Simulation summary

| Compound | Case | Theory | Remark | E_a,rev (from separately adsorbed products) [eV] |
|---|---|---|---|---|
| H loss from adsorbed CH2 to give CH* and H* on the Al/Rh termination of RhAl(110) after preadsorption of 5.9 Al(CH3)/nm² | in-plane cell area 1.01 nm² | rev-vdW-DF2 | this method missed its lab check on clean surfaces' barriers; an adsorbed state may be short-lived; the surface itself rearranges; only an estimate, as no saddle converged | 0.91 |